Calculated properties

| compound | space group | theory | result |
|---|---|---|---|
| Pd3 Si2 Sr1 | Imma, orthorhombic | DFT-r2SCAN | average Bader volume of Sr 17.9 Å^3; average Bader volume of Pd 19.7 Å^3; average Bader volume of Si 14.0 Å^3 |
| NaSi2O4(OH)·H2O | Fdd2, orthorhombic | DFT-r2SCAN | number of electrons in occupied 1s states per H atom 0.4; centre of gravity of the occupied H 1s states with respect to the top of the valence band -5.97 eV; number of electrons in occupied 3p states per Si atom 0.9; centre of gravity of the occupied Si 3p states with respect to the top of the valence band -4.48 eV; number of electrons in occupied 2p states per O atom 5.2; centre of gravity of the occupied O 2p states with respect to the top of the valence band -2.63 eV |
| Mg1 O24 V12 Zn6 | P1, triclinic | r2SCAN+U | Zn–O nearest-neighbor distance 1.85 angstrom; Mg–O nearest-neighbor distance 1.86 angstrom; V–O nearest-neighbor distance 1.97 angstrom |
| Na2ZnInF8 | P2/m | DFT-r2SCAN | Zn–F nearest-neighbor distance 1.83 angstrom; In–F nearest-neighbor distance 2.01 angstrom; Na–F nearest-neighbor distance 2.20 angstrom |
| Cu2 In1 S1 Se2 | Cc, monoclinic | DFT-r2SCAN | density of electronic states at ε_F 0.49 per eV per atom |
| Co1 Ru1 Sc1 Si1 | F-43m, cubic | DFT-r2SCAN | interband part of Im ε(ω) at a photon energy of 0.5 eV 19; interband part of Im ε(ω) at a photon energy of 0.75 eV 18; interband part of Im ε(ω) at a photon energy of 1 eV 34; interband part of Im ε(ω) at a photon energy of 1.25 eV 32; interband part of Im ε(ω) at a photon energy of 1.5 eV 30; interband part of Im ε(ω) at a photon energy of 2 eV 19 |
| Y6C2AsS3 | C2/m | DFT-r2SCAN | 46 component of the elastic stiffness tensor in Voigt notation -5.7 GPa |
| Ni1 O2 Rb3 | P41212, tetragonal | DFT-r2SCAN | volume 23.9 Å^3/atom |
| Ge2 Ni2 Sm1 | I4/mmm, tetragonal | DFT-r2SCAN | Bader partial charge averaged over Sm sites 1.60 e; Bader partial charge averaged over Ni sites -0.33 e; Bader partial charge averaged over Ge sites -0.46 e |
| TlC4O2F2 | P-1 | DFT-r2SCAN | average Bader volume of Tl 28.4 Å^3; average Bader volume of C 7.7 Å^3; average Bader volume of O 15.8 Å^3; average Bader volume of F 15.2 Å^3 |
| K1 Mo2 O8 Sb1 | P-1, triclinic | DFT-r2SCAN | Bader partial charge averaged over K sites 0.90 e; Bader partial charge averaged over Mo sites 2.76 e; Bader partial charge averaged over Sb sites 2.08 e; Bader partial charge averaged over O sites -1.06 e |
| KTiVBr6 | C2/c | r2SCAN+U+rVV10 | Bader partial charge averaged over K sites 0.86 e; Bader partial charge averaged over Ti sites 1.81 e; Bader partial charge averaged over V sites 1.36 e; Bader partial charge averaged over Br sites -0.67 e |
| Al3 Sc7 | Immm, orthorhombic | DFT-r2SCAN | 11 component of the elastic stiffness tensor in Voigt notation 131 GPa; 12 component of the elastic stiffness tensor in Voigt notation 36.5 GPa; 13 component of the elastic stiffness tensor in Voigt notation 50.4 GPa; 22 component of the elastic stiffness tensor in Voigt notation 136 GPa; 23 component of the elastic stiffness tensor in Voigt notation 21.0 GPa; 33 component of the elastic stiffness tensor in Voigt notation 151 GPa |
| Au1 Cu1 Ga2 Se4 | I-4, tetragonal | r2SCAN + spin-orbit coupling | spin splitting of the valence band 2 meV; valence-band spin-splitting constant 0.19 eV Å; CB spin splitting 5 meV; SOC-induced spin-splitting parameter α (conduction band) 0.71 eV Å |
| Ca1 Ga2 Pt1 Zn1 | Imm2, orthorhombic | DFT-r2SCAN | interband part of Im ε(ω) at a photon energy of 0.5 eV 47; interband part of Im ε(ω) at a photon energy of 0.75 eV 27; interband part of Im ε(ω) at a photon energy of 1 eV 28; interband part of Im ε(ω) at a photon energy of 1.25 eV 30; interband part of Im ε(ω) at a photon energy of 1.5 eV 27; interband part of Im ε(ω) at a photon energy of 2 eV 20 |
| Ga4 Ge1 Se7 | Pc, monoclinic | r2SCAN+rVV10 | number of electrons in occupied 4p states per Se atom 4.4; centre of gravity of the occupied Se 4p states with respect to the top of the valence band -2.39 eV |
| Al4 As4 Se1 Zn1 | R3m, rhombohedral | DFT-r2SCAN | shear modulus of elasticity 41.7 GPa; E 105 GPa; Poisson's ratio ν 0.26; crystallographic density D_x 4.01 g/cm3; B 73.2 GPa; A^U 0.56 |
| Ag1 La2 Zn1 | P4/mmm, tetragonal | DFT-r2SCAN | bulk modulus 50 GPa |
| As2 Co1 Sr1 V1 | I-4m2, tetragonal | DFT-r2SCAN | shear modulus of elasticity 28.4 GPa; E 74.3 GPa; Poisson's ratio ν 0.31; crystallographic density D_x 5.76 g/cm3; B 64.7 GPa; A^U 0.85 |
| Cu6 Y2 Zn1 | P-3m1, trigonal | DFT-r2SCAN | shear modulus of elasticity 26.4 GPa; E 73.0 GPa; Poisson's ratio ν 0.38; crystallographic density D_x 7.31 g/cm3; B 102 GPa; A^U 2.6 |
| P3 Pm1 Zn3 | P63/mmc, hexagonal | DFT-r2SCAN | conduction-band density-of-states effective mass 1.2 m_0; CB effective density of states at 300 K 3.4e+19 cm⁻³; gap to the next-higher conduction band 0.00 eV; hole effective mass m_h* 0.43 m_0; hole density-of-states effective mass 0.71 m_0; VB effective density of states at 300 K 1.5e+19 cm⁻³ |
| Mg4PtAu3 | P4/mmm | DFT-r2SCAN | 11 component of the elastic stiffness tensor in Voigt notation 113 GPa; 12 component of the elastic stiffness tensor in Voigt notation 95.6 GPa; 13 component of the elastic stiffness tensor in Voigt notation 92.7 GPa; 33 component of the elastic stiffness tensor in Voigt notation 118 GPa; 44 component of the elastic stiffness tensor in Voigt notation 62.2 GPa; 66 component of the elastic stiffness tensor in Voigt notation 63.1 GPa |
| Cu1 Fe1 Ir1 S4 | Imma, orthorhombic | DFT-r2SCAN | Fe-site μ_spin magnitude (incl. SOC) 1.98 μB |
| Pd8 Sc3 Sn4 Y1 | R-3m, rhombohedral | DFT-r2SCAN | ε_1 at 633 nm -4.5; imaginary relative permittivity (2nk) at 633 nm 12 |